Calculated properties

| compound | space group | theory | remark | magnetic moment [μB/atom] |
|---|---|---|---|---|
| orthorhombic InPb$_3$Rh$_2$ | Fmm2, #42 | r²SCAN | - | 0.0 |
| trigonal AlGaNi$_3$Zn | P3m1, #156 | r²SCAN | - | 0.0 |
| triclinic B$_{38}$BaN$_{38}$ | P$\bar{1}$, #2 | r²SCAN+rVV10 | - | 0.0 |
| monoclinic Ba$_2$C$_3$ | C2/m, #12 | r²SCAN+rVV10 | - | 0.0 |
| CaIr | I41/amd | r²SCAN | - | 0.0 |
| triclinic B$_{28}$LiN$_{28}$ | P$\bar{1}$, #2 | r²SCAN+D4 | the magnetic order is undecided | 0.0 |
| orthorhombic AlAs$_2$Ga | Pna2$_1$, #33 | r²SCAN+rVV10 | - | 0.0 |
| Sr24MnNbW6N32 | P1 | r²SCANh | - | 0.0 |
| trigonal MgO$_8$Zn$_7$ | P3m1, #156 | HSE06 | - | 0.0 |
| hexagonal CuKPtS$_3$ | P6$_3$/mcm, #193 | r²SCAN | - | 0.0 |
| rhombohedral CuO$_3$V | R3c, #161 | r²SCANh | - | 0.0 |
| rutile manganese dioxide | - | r²SCAN+rVV10 | - | 0.0 |